## gaseous Cr(CO)4(SMe2), name: tetracarbonyl(dimethyl sulfide)chromium
ωB97M-V//ωB97X-D3(BJ) results
Cr 3d character of the excess-electron orbital in the relaxed anion: 37 %
C 2p character of the excess-electron orbital in the relaxed anion: 34 %
O 2p character of the excess-electron orbital in the relaxed anion: 14 %
fraction of the excess-electron orbital not spanned by the occupied free-atom shells at the anion equilibrium geometry: 7 %
r.m.s. radius of the attached electron's orbital in the geometry-optimised anion: 2.0 Å